Calculated properties

Crystal & Symmetry & Functional & Result \\
\hline
Hg1 Se3 Zn2 & Imm2 & Stillinger-Weber (force field) & Hill shear modulus 23.99 GPa; Hill-averaged Young's modulus 63.48 GPa \\
ordered Ga$_{0.5}$Al$_{0.5}$As$_{0.5}$Sb$_{0.5}$ & Cm & PET-OMat-S (machine-learned potential) & Hill shear modulus 32.14 GPa; Hill-averaged Young's modulus 80.36 GPa; Poisson's ratio ν$_H$ in the Hill approximation 0.250; empirically predicted hardness H$_V$ 4.853 GPa; speed of sound (longitudinal, polycrystalline) 4.603 km/s; v$_t$ (polycrystal) 2.657 km/s \\
Mo1 N6 Ta3 W2 & P3 & PET-OMat-S (machine-learned potential) & Hill shear modulus 135.2 GPa; Hill-averaged Young's modulus 357.8 GPa; highest Gamma-point phonon wavenumber of the calculated cell 665.2 cm^-1; enthalpy of mixing ΔH$_{mix}$ from the P$\bar{6}$ end members TaMoN$_2$ and TaWN$_2$ -0.237 meV per atom \\
ordered Ta$_{0.5}$Nb$_{1.5}$O$_5$ & Pm & MACE-MPA-0 (machine-learned potential) & Hill shear modulus 20.41 GPa; Hill-averaged Young's modulus 51.67 GPa; enthalpy of mixing ΔH$_{mix}$ from the Pbam end members Ta$_2$O$_5$ and Nb$_2$O$_5$ 0.290 meV per atom \\
Ag1 In2 Ni1 Pd1 & P3m1 & SevenNet-0 (machine-learned potential) & Hill shear modulus 20.32 GPa; Hill-averaged Young's modulus 56.82 GPa; elastic stiffness c11 117.5 GPa; elastic stiffness c12 84.80 GPa; elastic stiffness c13 70.32 GPa; elastic stiffness c33 151.4 GPa \\
Al1 Cu1 Te2 & R$\bar{3}$m & SevenNet-l3i5 (machine-learned potential) & Hill shear modulus 22.36 GPa; Hill-averaged Young's modulus 59.55 GPa; elastic stiffness c11 101.7 GPa; elastic stiffness c12 39.64 GPa; elastic stiffness c13 39.93 GPa; elastic stiffness c33 89.30 GPa \\
ordered Si$_{1.5}$Ge$_{0.5}$C & I$\bar{4}$m2 & PET-OMAD-S (machine-learned potential) & Hill shear modulus 77.26 GPa; Hill-averaged Young's modulus 197.9 GPa; elastic stiffness c11 221.9 GPa; elastic stiffness c12 96.51 GPa; elastic stiffness c13 119.3 GPa; elastic stiffness c33 248.0 GPa \\
BaSrHf2O6 & Fm-3m & MACE-MPA-0 (machine-learned potential) & Hill shear modulus 98.65 GPa; Hill-averaged Young's modulus 246.1 GPa; highest Gamma-point phonon wavenumber of the calculated cell 794.1 cm^-1; Poisson's ratio ν$_H$ in the Hill approximation 0.247; speed of sound (longitudinal, polycrystalline) 6.158 km/s; v$_t$ (polycrystal) 3.569 km/s \\
Al1 N3 Sc1 Y1 & Cc & PET-OMAD-S (machine-learned potential) & Hill shear modulus 51.50 GPa; Hill-averaged Young's modulus 138.2 GPa; highest Gamma-point phonon wavenumber of the calculated cell 699.6 cm^-1 \\
Cr1 Mo1 N4 W2 & Cm & SevenNet-l3i5 (machine-learned potential) & Hill shear modulus 121.8 GPa; Hill-averaged Young's modulus 324.4 GPa \\
As3 B12 Bi1 P6 Sb2 & Pm & PET-OMAD-S (machine-learned potential) & Hill shear modulus 99.04 GPa; Hill-averaged Young's modulus 239.1 GPa; highest Gamma-point phonon wavenumber of the calculated cell 723.3 cm^-1; enthalpy of mixing ΔH$_{mix}$ from the Pmm2 end members B$_4$P$_2$AsSb and B$_4$P$_2$AsBi 0.351 meV per atom; Poisson's ratio ν$_H$ in the Hill approximation 0.207; speed of sound (longitudinal, polycrystalline) 7.275 km/s \\
Au1 Ni1 Sn1 & I4/mmm & PET-OMat-S (machine-learned potential) & Hill shear modulus 27.30 GPa; Hill-averaged Young's modulus 75.22 GPa; elastic stiffness c11 132.8 GPa; elastic stiffness c12 71.06 GPa; elastic stiffness c13 89.27 GPa; elastic stiffness c33 177.7 GPa \\
In2AlAsN2 & Cm & PET-MAD-S 1.6 (machine-learned potential) & Hill shear modulus 45.14 GPa; Hill-averaged Young's modulus 119.1 GPa; highest Gamma-point phonon wavenumber of the calculated cell 684.1 cm^-1; enthalpy of mixing ΔH$_{mix}$ from the Cmc21 end members In$_2$AlN$_3$ and In$_2$AlAs$_3$ 187.3 meV per atom; Poisson's ratio ν$_H$ in the Hill approximation 0.320; empirically predicted hardness H$_V$ 6.816 GPa \\
Ta2VCN2 & Amm2 & MACE-MPA-0 (machine-learned potential) & Hill shear modulus 70.38 GPa; Hill-averaged Young's modulus 194.1 GPa \\
YOI & P4/nmm & PBE+D3(BJ) & Hill shear modulus 25.15 GPa; Hill-averaged Young's modulus 61.23 GPa; elastic stiffness c11 131.6 GPa; elastic stiffness c12 29.35 GPa; elastic stiffness c13 12.75 GPa; elastic stiffness c33 31.26 GPa \\
ordered Li$_4$Si$_{0.5}$Ge$_{0.5}$O$_4$ & Amm2 & rigid-ion Morse (force field) & Hill shear modulus 42.58 GPa; Hill-averaged Young's modulus 113.7 GPa; highest Gamma-point phonon wavenumber of the calculated cell 896.3 cm^-1; enthalpy of mixing ΔH$_{mix}$ from the Cmcm end members Li$_4$GeO$_4$ and Li$_4$SiO$_4$ 1.786 meV per atom; Poisson's ratio ν$_H$ in the Hill approximation 0.335; speed of sound (longitudinal, polycrystalline) 7.891 km/s \\
Al3 As6 B1 Ga2 & P31m & GFN1-xTB (tight binding) & Hill shear modulus 34.80 GPa; Hill-averaged Young's modulus 90.00 GPa; highest Gamma-point phonon wavenumber of the calculated cell 532.3 cm^-1 \\
Co3 Fe2 Ni3 & P4mm & EAM (force field) & Hill shear modulus 60.45 GPa; Hill-averaged Young's modulus 161.1 GPa; elastic stiffness c11 193.9 GPa; elastic stiffness c12 143.8 GPa; elastic stiffness c13 143.6 GPa; elastic stiffness c33 193.0 GPa \\
Ni2Pt4Si3 & Amm2 & MACE-MPA-0 (machine-learned potential) & Hill shear modulus 35.84 GPa; Hill-averaged Young's modulus 100.5 GPa; highest Gamma-point phonon wavenumber of the calculated cell 413.9 cm^-1; Poisson's ratio ν$_H$ in the Hill approximation 0.403; speed of sound (longitudinal, polycrystalline) 4.119 km/s; v$_t$ (polycrystal) 1.661 km/s \\
L12 TiNi$_3$ & Pm$\bar{3}$m & PET-OMat-S (machine-learned potential) & Hill shear modulus 92.43 GPa; Hill-averaged Young's modulus 239.2 GPa; highest Gamma-point phonon wavenumber of the calculated cell 270.8 cm^-1; mixing enthalpy (reference states: Ti and Ni, both in space group Fm$\bar{3}$m) -478.4 meV per atom; Poisson's ratio ν$_H$ in the Hill approximation 0.294; speed of sound (longitudinal, polycrystalline) 6.307 km/s \\
Cd1 Pb1 Se3 Sn1 & Cm & PET-OMat-S (machine-learned potential) & Hill shear modulus 17.24 GPa; Hill-averaged Young's modulus 44.43 GPa; highest Gamma-point phonon wavenumber of the calculated cell 146.0 cm^-1; Poisson's ratio ν$_H$ in the Hill approximation 0.289; speed of sound (longitudinal, polycrystalline) 2.914 km/s; v$_t$ (polycrystal) 1.588 km/s \\
Fe2 Ni1 Pt5 & I4/mmm & PET-OMat-S (machine-learned potential) & Hill shear modulus 92.90 GPa; Hill-averaged Young's modulus 232.8 GPa; highest Gamma-point phonon wavenumber of the calculated cell 216.1 cm^-1; enthalpy of mixing ΔH$_{mix}$ from the Pm$\bar{3}$m end members FeNi$_3$ and FePt$_3$ -16.60 meV per atom; Poisson's ratio ν$_H$ in the Hill approximation 0.253; speed of sound (longitudinal, polycrystalline) 4.114 km/s \\
ordered Zn$_{0.5}$Cd$_{0.5}$O & P4/mmm & optB88-vdW & Hill shear modulus 60.09 GPa; Hill-averaged Young's modulus 159.7 GPa; enthalpy of mixing ΔH$_{mix}$ from the Fm$\bar{3}$m end members CdO and ZnO 108.2 meV per atom; Poisson's ratio ν$_H$ in the Hill approximation 0.329; speed of sound (longitudinal, polycrystalline) 5.662 km/s; v$_t$ (polycrystal) 2.858 km/s \\
Al2 As1 O8 P1 & I$\bar{4}$ & MACE-MPA-0+D3(BJ) (machine-learned potential) & Hill shear modulus 19.61 GPa; Hill-averaged Young's modulus 43.99 GPa; elastic stiffness c11 37.60 GPa; elastic stiffness c12 -0.33 GPa; elastic stiffness c13 14.39 GPa; elastic stiffness c33 52.49 GPa \\
ordered Sn$_{0.25}$Ge$_{0.25}$Si$_{0.5}$O$_2$ & P1 & MACE-MPA-0 (machine-learned potential) & Hill shear modulus 23.20 GPa; Hill-averaged Young's modulus 57.53 GPa; highest Gamma-point phonon wavenumber of the calculated cell 1122 cm^-1; enthalpy of mixing ΔH$_{mix}$ from the C2 end members GeSiO$_4$ and SnSiO$_4$ -7.081 meV per atom \\
Ag3 Au2 Bi1 & R32 & PET-OMat-S (machine-learned potential) & Hill shear modulus 16.52 GPa; Hill-averaged Young's modulus 46.49 GPa; elastic stiffness c11 97.06 GPa; elastic stiffness c12 74.73 GPa; elastic stiffness c13 72.71 GPa; elastic stiffness c33 123.2 GPa \\
Al1 Li4 O6 Ta1 & Amm2 & SevenNet-0 (machine-learned potential) & Hill shear modulus 44.13 GPa; Hill-averaged Young's modulus 112.2 GPa \\
Al4 Cu1 & C2/m & MACE-MPA-0 (machine-learned potential) & Hill shear modulus 19.30 GPa; Hill-averaged Young's modulus 53.82 GPa; Poisson's ratio ν$_H$ in the Hill approximation 0.394; speed of sound (longitudinal, polycrystalline) 5.472 km/s; v$_t$ (polycrystal) 2.288 km/s; Debye characteristic temperature from elastic data 309.4 K \\
Cd2 O4 Sn1 & Pbam & MACE-MPA-0 (machine-learned potential) & Hill shear modulus 43.95 GPa; Hill-averaged Young's modulus 119.0 GPa \\
Ti3AlO6 & R3 & MACE-MPA-0 (machine-learned potential) & Hill shear modulus 58.84 GPa; Hill-averaged Young's modulus 161.3 GPa; elastic stiffness c11 301.3 GPa; elastic stiffness c12 185.2 GPa; elastic stiffness c13 162.6 GPa; elastic stiffness c33 255.7 GPa \\
ordered Mg$_{0.5}$Zn$_{0.5}$SnO$_3$ & R3 & rigid-ion Morse (force field) & Hill shear modulus 64.34 GPa; Hill-averaged Young's modulus 168.8 GPa; elastic stiffness c11 288.2 GPa; elastic stiffness c12 115.1 GPa; elastic stiffness c13 81.43 GPa; elastic stiffness c33 228.0 GPa \\
ordered Hf$_{0.5}$Zr$_{0.5}$Br$_2$Cl$_2$ & P2 & PET-OMAD-S+D3(BJ) (machine-learned potential) & Hill shear modulus 7.71 GPa; Hill-averaged Young's modulus 19.59 GPa; highest Gamma-point phonon wavenumber of the calculated cell 370.1 cm^-1; enthalpy of mixing ΔH$_{mix}$ from the P2 end members HfZrCl$_8$ and HfZrBr$_8$ 0.269 meV per atom \\